Relaxed structures from a DFT study of Mo substituting for Co at the Σ5 (310)[001] symmetric tilt grain boundary in fluorite CoSi2

They can include metastable forms and reference structures, such as a clean host or a free molecule. Learned potentials proposed many of the starting structures, and made any amorphous part.

A periodic cell (57 Co, 1 Mo and 116 Si atoms), relaxed in r2SCAN with the first 30 atoms held:
174
Lattice="10.6311 0 0 0 8.4046 0 0 0 24.8159" pbc="T T T"
Co 2.725 0.786 0.029
Si 3.656 7.072 0.006
Co 8.019 0.847 0.064
Si 0.061 6.964 0.959
Si 1.296 2.67 1.147
Si 9.299 2.707 1.142
Si 6.72 2.503 1.173
Si 3.938 2.69 1.153
Co 5.468 6.508 1.215
Co 7.831 4.404 1.833
Si 4.041 0.046 1.969
Si 6.635 0.032 1.978
Si 9.235 0.237 1.963
Si 1.421 0.259 1.953
Co 2.629 4.325 1.968
Co 8.079 4.057 22.852
Si 1.355 8.123 22.975
Si 9.35 8.109 22.986
Si 1.401 2.174 23.518
Si 9.254 2.189 23.509
Co 5.449 6.568 23.541
Si 6.733 2.352 23.583
Si 3.936 2.537 23.591
Co 0.077 6.292 23.7
Co 10.608 3.738 24.37
Si 6.377 4.64 24.621
Co 4.04 4.792 24.641
Si 8.87 5.306 24.746
Si 1.798 5.151 24.792
Si 7.248 7.15 24.793
Co 5.315 1.774 2.721
Co 10.606 1.847 2.805
Si 1.353 5.988 2.819
Si 9.261 5.994 2.779
Si 3.975 5.967 2.872
Si 6.678 6.004 3.002
Si 9.238 3.524 3.612
Co 2.649 7.71 3.634
Si 1.336 3.504 3.656
Si 3.978 3.465 3.668
Si 6.618 3.476 3.655
Co 8.006 7.72 3.67
Co 10.597 5.18 4.444
Si 1.299 0.967 4.504
Si 3.994 0.972 4.487
Si 6.625 0.967 4.5
Si 9.322 0.985 4.521
Co 5.302 5.145 4.555
Co 2.641 2.632 5.333
Co 7.967 2.649 5.317
Si 3.962 6.847 5.343
Si 1.312 6.851 5.327
Si 9.308 6.859 5.347
Si 6.647 6.86 5.366
Si 1.306 4.336 6.144
Co 5.305 0.125 6.184
Co 10.622 0.113 6.206
Si 3.945 4.319 6.184
Si 6.666 4.331 6.192
Si 9.301 4.331 6.163
Si 1.313 1.806 7.029
Si 3.954 1.784 7.023
Si 6.656 1.795 7.033
Si 9.29 1.815 7.044
Co 2.615 6.013 7.038
Co 7.996 6.031 7.029
Co 5.311 3.478 7.825
Co 0.011 3.513 7.856
Si 1.275 7.666 7.905
Si 3.977 7.677 7.853
Si 6.628 7.684 7.874
Si 9.317 7.692 7.92
Si 6.642 5.154 8.643
Co 2.601 0.923 8.733
Si 3.97 5.139 8.661
Si 1.322 5.16 8.722
Si 9.322 5.182 8.69
Co 7.965 0.949 8.764
Si 3.955 2.638 9.419
Si 9.319 2.665 9.532
Si 1.291 2.664 9.567
Si 6.615 2.682 9.565
Co 5.297 6.801 9.575
Co 10.629 6.881 9.718
Co 7.99 4.337 10.311
Si 3.969 0.084 10.351
Si 6.581 0.083 10.368
Co 2.716 4.277 10.428
Si 1.364 0.206 10.49
Si 9.198 0.209 10.504
Co 5.188 1.843 11.129
Si 1.469 5.982 11.131
Si 9.115 6.036 11.127
Si 6.602 5.872 11.179
Si 3.957 6.04 11.156
Co 10.571 1.941 11.32
Si 1.755 3.13 12.207
Si 8.886 3.381 12.2
Si 4.291 3.764 12.248
Co 6.586 3.596 12.282
Si 3.391 1.288 12.387
Si 6.974 1.349 12.398
Co 2.724 7.542 12.437
Co 7.785 7.611 12.425
Mo 10.605 7.687 12.431
Si 10.578 1.641 13.436
Si 9.189 5.806 13.542
Co 5.177 1.873 13.616
Si 6.642 5.707 13.561
Si 1.439 5.753 13.559
Si 3.945 5.902 13.587
Co 2.72 4.029 14.208
Co 8.06 4.093 14.321
Si 9.065 8.249 14.353
Si 1.524 8.255 14.36
Si 4.03 8.385 14.389
Si 6.545 8.378 14.385
Co 0.009 6.644 15.042
Si 1.393 2.443 15.245
Si 6.646 2.497 15.238
Co 5.314 6.624 15.151
Si 9.248 2.442 15.283
Si 3.959 2.45 15.379
Co 7.947 0.73 16.042
Si 1.345 4.934 16.014
Si 9.322 4.95 16.042
Co 2.652 0.711 16.074
Si 3.99 4.939 16.055
Si 6.671 4.947 16.062
Co 0.028 3.258 16.86
Co 5.326 3.293 16.944
Si 1.307 7.435 16.872
Si 4.011 7.45 16.917
Si 6.626 7.45 16.904
Si 9.318 7.451 16.862
Si 1.328 1.559 17.745
Si 9.307 1.57 17.729
Co 2.649 5.773 17.706
Co 7.992 5.789 17.725
Si 4.003 1.568 17.771
Si 6.637 1.579 17.751
Si 9.3 4.072 18.544
Co 0.002 8.274 18.548
Si 1.343 4.077 18.564
Si 3.982 4.105 18.613
Si 6.659 4.117 18.604
Co 5.322 8.284 18.605
Co 2.659 2.388 19.423
Co 7.976 2.404 19.424
Si 1.341 6.598 19.425
Si 3.98 6.598 19.447
Si 9.31 6.603 19.422
Si 6.668 6.608 19.453
Si 1.351 0.681 20.234
Si 9.306 0.711 20.215
Co 10.618 4.89 20.222
Si 4.009 0.73 20.302
Si 6.641 0.733 20.283
Co 5.314 4.918 20.322
Si 1.278 3.166 21.066
Si 9.332 3.184 21.085
Si 3.93 3.259 21.105
Si 6.689 3.258 21.114
Co 2.672 7.452 21.169
Co 8.03 7.479 21.156
Si 1.326 5.754 21.85
Si 6.737 5.721 21.894
Si 9.328 5.734 21.916
Co 0 1.369 21.958
Co 5.316 1.635 22.036
Si 3.955 5.671 22.054
Co 2.458 4.043 22.776
Si 4.03 8.322 22.782
Si 6.656 8.323 22.751

A periodic cell (57 Co, 1 Mo and 116 Si atoms), relaxed in r2SCAN with the first 30 atoms held:
174
Lattice="10.6311 0 0 0 8.4046 0 0 0 24.8159" pbc="T T T"
Co 2.725 0.786 0.029
Si 3.656 7.072 0.006
Co 8.019 0.847 0.064
Si 0.061 6.964 0.959
Si 1.296 2.67 1.147
Si 9.299 2.707 1.142
Si 6.72 2.503 1.173
Si 3.938 2.69 1.153
Co 5.468 6.508 1.215
Co 7.831 4.404 1.833
Si 4.041 0.046 1.969
Si 6.635 0.032 1.978
Si 9.235 0.237 1.963
Si 1.421 0.259 1.953
Co 2.629 4.325 1.968
Co 8.079 4.057 22.852
Si 1.355 8.123 22.975
Si 9.35 8.109 22.986
Si 1.401 2.174 23.518
Si 9.254 2.189 23.509
Co 5.449 6.568 23.541
Si 6.733 2.352 23.583
Si 3.936 2.537 23.591
Co 0.077 6.292 23.7
Co 10.608 3.738 24.37
Si 6.377 4.64 24.621
Co 4.04 4.792 24.641
Si 8.87 5.306 24.746
Si 1.798 5.151 24.792
Si 7.248 7.15 24.793
Co 5.314 1.774 2.716
Co 10.604 1.852 2.803
Si 1.353 5.992 2.811
Si 9.256 5.999 2.772
Si 3.974 5.968 2.87
Si 6.675 6.003 3.001
Si 6.609 3.48 3.649
Si 9.231 3.527 3.61
Co 2.651 7.714 3.629
Si 1.336 3.507 3.655
Si 3.981 3.468 3.663
Co 7.999 7.722 3.666
Co 10.593 5.189 4.433
Si 1.304 0.979 4.491
Si 3.993 0.978 4.485
Si 6.62 0.972 4.497
Si 9.305 0.998 4.505
Co 5.298 5.144 4.553
Co 2.655 2.64 5.331
Co 7.942 2.658 5.313
Si 1.312 6.859 5.314
Si 3.972 6.857 5.333
Si 9.292 6.864 5.343
Si 6.633 6.867 5.36
Si 9.273 4.349 6.135
Si 1.317 4.35 6.124
Co 5.302 0.142 6.186
Co 10.611 0.129 6.175
Si 3.963 4.313 6.201
Si 6.634 4.325 6.214
Si 1.308 1.814 6.999
Si 3.962 1.808 7.045
Si 6.636 1.819 7.048
Si 9.268 1.815 7.017
Co 2.637 6.017 7.012
Co 7.962 6.028 7.02
Co 10.618 3.52 7.792
Si 1.299 7.691 7.83
Si 3.979 7.678 7.848
Co 5.304 3.503 7.904
Si 6.619 7.687 7.87
Si 9.269 7.723 7.858
Co 2.594 0.927 8.72
Si 3.917 5.144 8.697
Si 6.684 5.149 8.698
Si 1.282 5.208 8.656
Si 9.31 5.21 8.665
Co 7.954 0.966 8.769
Si 1.286 2.666 9.468
Si 3.899 2.673 9.482
Si 9.306 2.675 9.463
Si 6.633 2.716 9.634
Co 5.295 6.78 9.597
Co 10.612 6.965 9.569
Si 3.943 0.067 10.317
Si 6.563 0.089 10.317
Co 2.517 4.329 10.424
Co 8.098 4.35 10.413
Si 1.277 0.258 10.51
Si 9.282 0.269 10.563
Co 5.157 1.797 11.145
Si 1.428 6.223 11.091
Si 9.185 6.222 11.111
Si 3.928 5.996 11.161
Si 6.674 5.961 11.199
Co 10.61 2.074 11.277
Co 0.047 4.682 11.858
Si 4.041 3.664 12.147
Si 3.377 1.156 12.393
Si 6.991 1.197 12.394
Si 1.7 3.118 12.4
Si 8.978 3.225 12.417
Mo 6.577 3.583 12.385
Co 2.644 7.473 12.503
Co 7.944 7.598 12.46
Si 10.582 1.403 13.367
Si 1.331 5.679 13.534
Si 9.393 5.738 13.533
Co 5.154 1.751 13.631
Si 3.962 5.84 13.604
Si 6.753 5.891 13.621
Co 2.77 3.999 14.262
Co 8.021 4.149 14.364
Si 1.422 8.158 14.378
Si 9.212 8.154 14.373
Si 3.979 8.32 14.424
Si 6.573 8.357 14.42
Si 1.373 2.395 15.199
Si 9.283 2.441 15.219
Si 6.644 2.487 15.204
Co 0.042 6.562 15.207
Co 5.322 6.629 15.188
Si 3.972 2.387 15.402
Co 7.978 0.727 16.025
Si 1.398 4.88 16.03
Co 2.626 0.68 16.096
Si 4.02 4.909 16.062
Si 6.67 4.941 16.101
Si 9.309 4.923 16.089
Co 0.035 3.22 16.854
Si 1.33 7.396 16.922
Si 4.008 7.433 16.938
Si 9.317 7.435 16.894
Si 6.65 7.452 16.928
Co 5.345 3.259 16.958
Si 6.658 1.553 17.748
Si 9.313 1.551 17.728
Co 2.691 5.735 17.734
Si 1.331 1.542 17.762
Si 4.003 1.542 17.776
Co 7.981 5.779 17.768
Si 9.307 4.051 18.542
Si 1.351 4.053 18.561
Si 4.002 4.067 18.627
Si 6.663 4.097 18.619
Co 0.009 8.267 18.577
Co 5.331 8.272 18.62
Co 2.665 2.371 19.436
Co 7.983 2.388 19.43
Si 1.354 6.58 19.427
Si 9.316 6.596 19.437
Si 3.996 6.586 19.469
Si 6.665 6.599 19.477
Si 9.307 0.703 20.225
Co 10.624 4.877 20.219
Si 1.359 0.671 20.252
Si 4.013 0.719 20.308
Si 6.648 0.726 20.288
Co 5.319 4.899 20.335
Si 1.282 3.16 21.067
Si 3.93 3.249 21.114
Si 6.698 3.247 21.118
Si 9.335 3.178 21.088
Co 2.676 7.442 21.175
Co 8.032 7.474 21.166
Si 1.324 5.748 21.851
Si 6.737 5.714 21.903
Si 9.335 5.726 21.915
Co 0 1.368 21.961
Co 5.318 1.63 22.038
Si 3.96 5.662 22.058
Co 2.456 4.042 22.778
Si 4.03 8.319 22.785
Si 6.659 8.322 22.757

A periodic cell (57 Co, 1 Mo and 116 Si atoms), relaxed in r2SCAN with the first 30 atoms held:
174
Lattice="10.6311 0 0 0 8.4046 0 0 0 24.8159" pbc="T T T"
Co 2.725 0.786 0.029
Si 3.656 7.072 0.006
Co 8.019 0.847 0.064
Si 0.061 6.964 0.959
Si 1.296 2.67 1.147
Si 9.299 2.707 1.142
Si 6.72 2.503 1.173
Si 3.938 2.69 1.153
Co 5.468 6.508 1.215
Co 7.831 4.404 1.833
Si 4.041 0.046 1.969
Si 6.635 0.032 1.978
Si 9.235 0.237 1.963
Si 1.421 0.259 1.953
Co 2.629 4.325 1.968
Co 8.079 4.057 22.852
Si 1.355 8.123 22.975
Si 9.35 8.109 22.986
Si 1.401 2.174 23.518
Si 9.254 2.189 23.509
Co 5.449 6.568 23.541
Si 6.733 2.352 23.583
Si 3.936 2.537 23.591
Co 0.077 6.292 23.7
Co 10.608 3.738 24.37
Si 6.377 4.64 24.621
Co 4.04 4.792 24.641
Si 8.87 5.306 24.746
Si 1.798 5.151 24.792
Si 7.248 7.15 24.793
Co 5.316 1.775 2.713
Co 10.607 1.854 2.798
Si 1.359 5.993 2.808
Si 9.258 6.001 2.769
Si 3.973 5.968 2.865
Si 6.685 6.011 2.997
Si 6.612 3.486 3.638
Si 9.239 3.536 3.601
Co 2.657 7.716 3.625
Si 1.34 3.509 3.654
Si 3.986 3.472 3.658
Co 8.004 7.726 3.667
Co 10.6 5.193 4.431
Si 1.319 0.987 4.478
Si 3.999 0.982 4.479
Si 6.623 0.976 4.492
Si 9.305 1.007 4.493
Co 5.307 5.149 4.543
Co 2.665 2.644 5.324
Co 7.946 2.675 5.293
Si 1.326 6.856 5.304
Si 3.985 6.862 5.32
Si 9.302 6.867 5.34
Si 6.641 6.871 5.364
Co 0 0.14 6.148
Si 9.293 4.35 6.136
Si 1.332 4.359 6.119
Co 5.302 0.143 6.181
Si 3.978 4.312 6.187
Si 6.646 4.342 6.203
Si 1.335 1.816 6.997
Si 3.961 1.81 7.039
Si 6.616 1.844 7.002
Si 9.289 1.829 6.969
Co 2.674 6.016 6.999
Co 7.975 6.029 7.025
Co 0.024 3.514 7.794
Si 1.355 7.701 7.763
Si 9.275 7.74 7.825
Co 5.307 3.524 7.897
Si 3.994 7.691 7.863
Si 6.611 7.684 7.882
Si 9.362 5.223 8.643
Co 2.594 0.932 8.746
Co 7.923 0.995 8.671
Si 1.333 5.193 8.657
Si 3.943 5.172 8.705
Si 6.707 5.16 8.706
Si 9.308 2.636 9.381
Si 3.888 2.696 9.44
Si 1.276 2.662 9.522
Co 0.067 6.997 9.469
Si 6.633 2.724 9.618
Co 5.321 6.8 9.634
Si 3.975 0.107 10.338
Si 9.309 0.208 10.332
Si 6.589 0.192 10.351
Co 8.187 4.293 10.367
Co 2.573 4.309 10.45
Si 1.279 0.26 10.568
Si 9.348 6.122 11.048
Co 5.115 1.909 11.129
Si 1.367 6.166 11.087
Si 6.727 5.862 11.164
Si 3.892 6.063 11.172
Co 10.463 2.041 11.276
Co 0.08 4.577 12.008
Co 6.539 3.707 12.225
Si 4.225 3.825 12.239
Si 1.74 3.003 12.29
Si 3.348 1.238 12.385
Si 8.809 3.289 12.409
Mo 8.035 7.753 12.409
Si 6.892 1.493 12.453
Co 2.581 7.535 12.481
Si 10.441 1.312 13.342
Co 5.071 1.996 13.635
Si 1.319 5.7 13.576
Si 6.705 5.726 13.56
Si 9.359 5.711 13.563
Si 3.884 5.907 13.594
Co 2.762 3.976 14.237
Si 6.547 0.026 14.42
Co 7.976 4.038 14.385
Si 1.367 8.163 14.388
Si 3.973 8.39 14.393
Si 9.203 8.101 14.568
Co 5.298 6.641 15.128
Si 1.35 2.383 15.2
Si 9.265 2.379 15.237
Si 6.619 2.434 15.319
Co 0.027 6.525 15.275
Si 3.911 2.41 15.45
Si 1.403 4.853 16.044
Co 2.607 0.673 16.09
Co 7.934 0.702 16.127
Si 4.001 4.929 16.059
Si 6.629 4.936 16.078
Si 9.259 4.875 16.076
Co 0.021 3.201 16.847
Si 1.327 7.393 16.949
Si 3.994 7.43 16.927
Si 6.609 7.415 16.919
Co 5.296 3.269 16.986
Si 9.293 7.401 16.967
Co 2.686 5.733 17.745
Si 1.322 1.531 17.775
Si 3.974 1.526 17.795
Si 9.305 1.545 17.764
Si 6.613 1.562 17.796
Co 7.945 5.743 17.765
Si 9.295 4.04 18.547
Si 1.336 4.043 18.557
Si 6.639 4.083 18.638
Co 0.002 8.26 18.602
Co 5.31 8.258 18.623
Si 3.978 4.072 18.657
Co 2.651 2.366 19.449
Si 1.347 6.572 19.438
Si 9.296 6.574 19.439
Co 7.97 2.386 19.45
Si 3.983 6.578 19.48
Si 6.651 6.589 19.48
Si 9.296 0.7 20.244
Co 10.616 4.87 20.219
Si 1.354 0.665 20.267
Si 4.003 0.714 20.317
Si 6.634 0.715 20.296
Co 5.307 4.897 20.353
Si 1.273 3.159 21.076
Si 3.919 3.244 21.123
Si 6.69 3.246 21.129
Si 9.33 3.175 21.095
Co 2.67 7.436 21.184
Co 8.023 7.465 21.166
Si 1.316 5.742 21.854
Si 6.737 5.709 21.909
Si 9.331 5.724 21.92
Co 10.629 1.367 21.968
Co 5.314 1.627 22.042
Si 3.951 5.658 22.071
Co 2.45 4.04 22.785
Si 4.027 8.318 22.79
Si 6.656 8.321 22.76

A periodic cell (57 Co, 1 Mo and 116 Si atoms), relaxed in r2SCAN with the first 30 atoms held:
174
Lattice="10.6311 0 0 0 8.4046 0 0 0 24.8159" pbc="T T T"
Co 2.725 0.786 0.029
Si 3.656 7.072 0.006
Co 8.019 0.847 0.064
Si 0.061 6.964 0.959
Si 1.296 2.67 1.147
Si 9.299 2.707 1.142
Si 6.72 2.503 1.173
Si 3.938 2.69 1.153
Co 5.468 6.508 1.215
Co 7.831 4.404 1.833
Si 4.041 0.046 1.969
Si 6.635 0.032 1.978
Si 9.235 0.237 1.963
Si 1.421 0.259 1.953
Co 2.629 4.325 1.968
Co 8.079 4.057 22.852
Si 1.355 8.123 22.975
Si 9.35 8.109 22.986
Si 1.401 2.174 23.518
Si 9.254 2.189 23.509
Co 5.449 6.568 23.541
Si 6.733 2.352 23.583
Si 3.936 2.537 23.591
Co 0.077 6.292 23.7
Co 10.608 3.738 24.37
Si 6.377 4.64 24.621
Co 4.04 4.792 24.641
Si 8.87 5.306 24.746
Si 1.798 5.151 24.792
Si 7.248 7.15 24.793
Co 5.315 1.782 2.722
Co 10.605 1.863 2.806
Si 1.362 6.007 2.819
Si 9.254 6.013 2.781
Si 3.97 5.981 2.878
Si 6.682 6.019 3.006
Si 9.238 3.548 3.622
Co 2.654 7.737 3.636
Si 1.335 3.527 3.667
Si 3.988 3.488 3.67
Si 6.609 3.499 3.658
Co 7.999 7.745 3.674
Co 10.597 5.221 4.448
Si 1.316 1.015 4.497
Si 3.996 1.006 4.502
Si 6.624 1.004 4.514
Si 9.3 1.032 4.514
Co 5.303 5.172 4.565
Co 7.941 2.697 5.334
Si 1.315 6.902 5.327
Si 3.986 6.901 5.34
Co 2.668 2.677 5.351
Si 6.624 6.912 5.366
Si 9.302 6.91 5.357
Si 1.335 4.404 6.14
Co 5.305 0.186 6.218
Co 10.621 0.19 6.185
Si 3.971 4.356 6.221
Si 6.637 4.372 6.234
Si 9.27 4.403 6.154
Si 1.316 1.879 7.021
Si 9.28 1.885 7.034
Co 2.665 6.082 7.022
Co 7.945 6.098 7.031
Si 3.971 1.867 7.084
Si 6.637 1.873 7.081
Co 0.003 3.592 7.818
Si 1.339 7.771 7.825
Si 9.253 7.801 7.847
Co 5.311 3.565 7.949
Si 3.984 7.757 7.906
Si 6.614 7.763 7.934
Si 9.348 5.318 8.649
Si 3.959 5.243 8.704
Si 6.665 5.242 8.709
Si 1.287 5.306 8.664
Co 2.595 1.019 8.779
Co 7.963 1.041 8.81
Si 9.328 2.734 9.489
Si 1.292 2.753 9.517
Si 3.918 2.754 9.545
Co 10.62 7.131 9.55
Si 6.649 2.811 9.694
Co 5.291 6.903 9.703
Co 8.164 4.454 10.347
Si 3.879 0.216 10.417
Si 6.677 0.21 10.441
Co 2.538 4.444 10.418
Si 1.287 0.387 10.622
Si 9.279 0.376 10.64
Si 3.792 6.124 11.133
Si 1.34 6.334 11.109
Si 9.196 6.339 11.086
Co 5.191 1.848 11.243
Si 6.687 5.894 11.178
Co 10.599 2.172 11.337
Co 10.594 4.775 11.87
Si 4.171 3.77 12.075
Co 6.581 3.705 12.183
Si 1.654 3.33 12.3
Si 8.846 3.318 12.302
Mo 5.311 7.684 12.44
Co 2.553 7.696 12.496
Co 8.02 7.689 12.474
Si 6.827 1.478 12.718
Si 3.679 1.373 12.751
Si 10.603 1.502 13.401
Si 6.697 5.633 13.536
Si 1.272 5.696 13.532
Si 9.315 5.745 13.537
Si 3.834 5.823 13.575
Co 2.745 3.966 14.196
Co 8.005 4.027 14.352
Si 1.321 8.169 14.407
Si 6.812 8.216 14.442
Si 9.298 8.154 14.383
Si 3.832 8.213 14.492
Co 5.311 6.623 15.06
Si 3.938 2.285 15.207
Si 6.71 2.325 15.177
Si 1.369 2.385 15.236
Co 0.015 6.51 15.217
Si 9.287 2.389 15.265
Si 1.379 4.838 16.027
Si 4.01 4.866 16.012
Si 6.644 4.886 16.039
Co 2.616 0.639 16.12
Co 8.017 0.64 16.098
Si 9.293 4.85 16.061
Co 5.323 3.145 16.779
Co 0.032 3.184 16.886
Si 1.321 7.346 16.933
Si 4.012 7.37 16.943
Si 6.631 7.377 16.918
Si 9.329 7.353 16.928
Si 6.656 1.503 17.748
Co 2.709 5.679 17.711
Co 7.938 5.702 17.732
Si 1.323 1.502 17.781
Si 3.997 1.501 17.753
Si 9.326 1.512 17.767
Si 6.621 4.007 18.547
Si 1.352 4.024 18.573
Si 4.021 3.993 18.556
Si 9.297 4.023 18.554
Co 0.011 8.217 18.592
Co 5.325 8.224 18.6
Co 2.677 2.337 19.426
Co 7.968 2.355 19.429
Si 1.368 6.537 19.422
Si 9.29 6.544 19.42
Si 3.99 6.543 19.466
Si 6.663 6.554 19.464
Si 9.305 0.67 20.236
Co 10.622 4.856 20.225
Si 1.359 0.643 20.258
Si 4.021 0.688 20.297
Si 6.636 0.692 20.281
Co 5.317 4.842 20.278
Si 1.289 3.138 21.06
Si 3.926 3.223 21.103
Si 6.7 3.222 21.113
Si 9.328 3.159 21.083
Co 2.682 7.42 21.173
Co 8.017 7.445 21.159
Si 1.321 5.738 21.854
Si 6.707 5.684 21.883
Si 9.332 5.717 21.914
Co 0.001 1.361 21.96
Co 5.317 1.616 22.038
Si 3.985 5.641 22.036
Co 2.464 4.035 22.771
Si 4.029 8.309 22.783
Si 6.66 8.313 22.755

A periodic cell (58 Co and 116 Si atoms), relaxed in r2SCAN with the first 30 atoms held:
174
Lattice="10.6311 0 0 0 8.4046 0 0 0 24.8159" pbc="T T T"
Co 2.725 0.786 0.029
Si 3.656 7.072 0.006
Co 8.019 0.847 0.064
Si 0.061 6.964 0.959
Si 1.296 2.67 1.147
Si 9.299 2.707 1.142
Si 6.72 2.503 1.173
Si 3.938 2.69 1.153
Co 5.468 6.508 1.215
Co 7.831 4.404 1.833
Si 4.041 0.046 1.969
Si 6.635 0.032 1.978
Si 9.235 0.237 1.963
Si 1.421 0.259 1.953
Co 2.629 4.325 1.968
Co 8.079 4.057 22.852
Si 1.355 8.123 22.975
Si 9.35 8.109 22.986
Si 1.401 2.174 23.518
Si 9.254 2.189 23.509
Co 5.449 6.568 23.541
Si 6.733 2.352 23.583
Si 3.936 2.537 23.591
Co 0.077 6.292 23.7
Co 10.608 3.738 24.37
Si 6.377 4.64 24.621
Co 4.04 4.792 24.641
Si 8.87 5.306 24.746
Si 1.798 5.151 24.792
Si 7.248 7.15 24.793
Co 5.314 1.784 2.722
Co 10.604 1.863 2.807
Si 1.365 6.012 2.816
Si 9.25 6.019 2.778
Si 3.968 5.987 2.878
Si 6.682 6.024 3.007
Si 9.241 3.554 3.617
Co 2.652 7.744 3.637
Si 1.328 3.534 3.663
Si 3.988 3.496 3.669
Si 6.604 3.508 3.654
Co 7.999 7.75 3.676
Co 10.596 5.233 4.441
Si 1.311 1.019 4.505
Si 3.988 1.018 4.501
Si 6.627 1.014 4.512
Si 9.3 1.037 4.521
Co 5.3 5.184 4.566
Co 2.659 2.693 5.346
Co 7.942 2.713 5.326
Si 1.306 6.917 5.329
Si 3.981 6.914 5.345
Si 6.623 6.923 5.37
Si 9.305 6.921 5.358
Si 1.328 4.419 6.137
Si 9.268 4.418 6.146
Co 5.302 0.203 6.209
Co 10.616 0.191 6.207
Si 3.952 4.383 6.216
Si 6.646 4.395 6.23
Si 1.309 1.889 7.018
Si 9.28 1.896 7.028
Co 2.638 6.11 7.026
Co 7.962 6.121 7.036
Si 3.969 1.889 7.072
Si 6.632 1.898 7.07
Co 10.627 3.604 7.81
Co 5.302 3.602 7.929
Si 1.298 7.784 7.891
Si 3.973 7.78 7.892
Si 6.621 7.786 7.915
Si 9.283 7.807 7.905
Si 1.283 5.308 8.666
Si 3.947 5.275 8.696
Si 6.662 5.273 8.707
Si 9.332 5.31 8.657
Co 2.592 1.044 8.759
Co 7.966 1.071 8.786
Si 1.294 2.779 9.508
Si 3.9 2.792 9.519
Si 9.317 2.763 9.488
Si 6.652 2.843 9.653
Co 5.293 6.92 9.659
Co 10.607 7.033 9.661
Co 8.127 4.478 10.348
Si 3.905 0.267 10.381
Si 6.643 0.271 10.386
Co 2.541 4.48 10.403
Si 1.298 0.398 10.567
Si 9.249 0.395 10.603
Si 1.49 6.402 11.15
Si 9.056 6.399 11.133
Co 5.186 1.944 11.192
Si 6.618 5.932 11.222
Si 3.911 6.126 11.188
Co 10.602 2.172 11.317
Co 10.595 4.906 11.734
Si 4.127 3.8 12.079
Co 5.306 7.875 12.069
Co 6.578 3.736 12.239
Si 1.597 3.413 12.283
Si 8.88 3.373 12.287
Co 7.814 7.703 12.489
Co 2.754 7.669 12.57
Si 6.734 1.453 12.719
Si 3.854 1.313 12.785
Si 10.61 1.447 13.37
Si 1.3 5.686 13.524
Si 9.34 5.699 13.535
Si 6.707 5.658 13.598
Si 3.931 5.776 13.601
Co 2.722 3.915 14.175
Co 8.035 3.997 14.344
Si 9.24 8.144 14.355
Si 1.376 8.162 14.392
Si 3.912 8.156 14.537
Si 6.71 8.184 14.454
Si 3.945 2.24 15.193
Si 1.369 2.334 15.227
Si 6.716 2.292 15.157
Co 0.021 6.508 15.182
Co 5.317 6.552 15.173
Si 9.295 2.34 15.254
Si 1.372 4.812 16.014
Si 3.989 4.806 16.023
Co 2.625 0.608 16.132
Co 8.008 0.607 16.097
Si 6.673 4.836 16.061
Si 9.31 4.828 16.059
Co 5.329 3.099 16.764
Co 0.035 3.153 16.879
Si 1.32 7.32 16.922
Si 9.335 7.33 16.912
Si 4.005 7.339 16.979
Si 6.641 7.347 16.951
Co 2.69 5.645 17.715
Co 7.965 5.674 17.742
Si 1.329 1.479 17.782
Si 3.995 1.475 17.763
Si 6.663 1.474 17.754
Si 9.32 1.488 17.759
Si 4.027 3.97 18.549
Si 6.623 3.984 18.542
Si 1.344 3.994 18.574
Si 9.309 3.992 18.554
Co 0.011 8.196 18.585
Co 5.326 8.21 18.621
Co 2.676 2.322 19.432
Co 7.973 2.337 19.433
Si 1.365 6.521 19.424
Si 9.296 6.532 19.427
Si 3.987 6.519 19.465
Si 6.67 6.534 19.462
Si 9.312 0.655 20.236
Co 10.623 4.84 20.226
Si 1.355 0.628 20.258
Si 4.02 0.677 20.306
Si 6.638 0.68 20.29
Co 5.321 4.824 20.276
Si 1.292 3.128 21.065
Si 9.327 3.149 21.087
Si 3.925 3.214 21.105
Si 6.705 3.211 21.113
Co 2.683 7.408 21.172
Co 8.018 7.434 21.162
Si 1.319 5.731 21.856
Si 6.703 5.674 21.883
Si 9.336 5.711 21.915
Co 0.001 1.357 21.96
Co 5.317 1.612 22.041
Si 3.99 5.634 22.033
Co 2.466 4.033 22.771
Si 4.029 8.302 22.781
Si 6.662 8.31 22.755
